Simulation summary

Zr2Co3Si5 in C2/c, neutral Co antisite on the Si site (site 2 of 3), pure-element reservoirs, 40-atom supercell; r2SCAN meta-GGA; formation energy 0.87 eV
La4As3Se in P2/c, neutral As monovacancy (site 1 of 3), pure-element reservoirs, 32-atom supercell; PET-OMat-S (machine-learned potential); formation energy 3.76 eV
PbSnSeTe in Pmm2, neutral Sn monovacancy (next to 4 Se and 2 Te), pure-element reservoirs, 32-atom supercell; r2SCAN meta-GGA; formation energy 0.94 eV
Hf4ZrSSe9 in P3m1, neutral Zr antisite on the Hf site (site 4 of 4), pure-element reservoirs, 45-atom supercell; DFT-LDA (remark: doubtful: it includes the strain energy of another functional's geometry); formation energy -0.14 eV
WMoGe2Si2 in P4/mmm, neutral Si antisite on the Mo site, pure-element reservoirs, 24-atom supercell; HSE06 hybrid DFT (remark: doubtful: it includes the strain energy of another functional's geometry); formation energy 5.50 eV
TiTaMoRu in F-43m, neutral Ru-on-Ti antisite, 32-atom cell, from the pure elements; r2SCAN meta-GGA; formation energy 1.06 eV
LuSi2NbO8 in I-4, neutral O vacancy (site 1 of 2), 60-atom cell, from the pure elements; DFT (PBEsol); formation energy 5.46 eV
Ca2PbI6 in P-31m, neutral Ca monovacancy, pure-element reservoirs, 27-atom supercell; DFT-LDA (remark: doubtful: it includes the strain energy of another functional's geometry); formation energy 6.84 eV
In4GaAlN6 in P3, neutral interstitial O atom, pure-element reservoirs, 36-atom supercell; HSE06 hybrid DFT (remark: doubtful: it includes the strain energy of another functional's geometry); formation energy 0.55 eV
Ta5NbRh2 in P-4m2, neutral Rh vacancy, 32-atom cell, from the pure elements; DFT (PBEsol); formation energy 5.08 eV
YPt2Cu2 in I4/mmm, neutral Pt monovacancy, pure-element reservoirs, 25-atom supercell; r2SCAN meta-GGA; formation energy 1.76 eV
Ga2Al4As3Sb3 in P3m1, neutral Ga-on-As antisite (next to 1 Al and 3 Ga), 48-atom cell, from the pure elements; r2SCAN meta-GGA; formation energy 2.26 eV
SrAg2SnS3Se in P1, neutral Ag vacancy (site 2 of 2), 32-atom cell, from the pure elements; DFT (PBEsol); formation energy 0.10 eV
La2Pd4As3P in P-4m2, neutral Pd vacancy (site 2 of 3), 40-atom cell, from the pure elements; DFT (PBEsol); formation energy 1.25 eV
BaPdSbO6 in P312, neutral O monovacancy, pure-element reservoirs, 27-atom supercell; TM (remark: doubtful: it includes the strain energy of another functional's geometry); formation energy 0.87 eV
MgIn8Bi6 in R-3, neutral In interstitial, 30-atom cell, from the pure elements; PET-OMAD-S (machine-learned potential); formation energy -0.06 eV
CdZn6Te7 in R3m, neutral Zn monovacancy (site 5 of 6), pure-element reservoirs, 42-atom supercell; r2SCAN meta-GGA (remark: doubtful); formation energy 2.65 eV
HfTaS2Te2 in P3m1, neutral Ta-on-Te antisite (next to 3 Ta), 24-atom cell, from the pure elements; r2SCAN+rVV10 (remark: doubtful: it includes the strain energy of another functional's geometry); formation energy 3.09 eV
CaCu6Sb4 in P3, neutral Sb interstitial, pure-element reservoirs, 33-atom supercell; DFT (PBEsol); formation energy 2.21 eV
CaCo2SiGe in I4mm, neutral Ge monovacancy, pure-element reservoirs, 25-atom supercell; r2SCAN meta-GGA; formation energy 3.48 eV
Ge2Si3 in I-4m2, neutral Si monovacancy (site 2 of 3), 30-atom supercell, Ge-rich conditions; AM05 (remark: doubtful: it includes the strain energy of another functional's geometry); formation energy 3.48 eV
AgCu9 in Cmmm, neutral Ag monovacancy, 50-atom supercell, Cu-rich conditions; MACE-MPA-0 (machine-learned potential); formation energy 1.23 eV
Ca6Sn2O in Fm-3m, neutral Sn monovacancy, pure-element reservoirs, 36-atom supercell; vdW-DF (remark: doubtful: it includes the strain energy of another functional's geometry); formation energy 4.34 eV
Zr5V2C2N5 in P1, neutral N monovacancy (site 2 of 5), pure-element reservoirs, 28-atom supercell; r2SCAN+rVV10 (remark: doubtful: the cells may differ in a second way, such as a distortion that only some of them made, so their differences needn't come from the stated change); formation energy 3.05 eV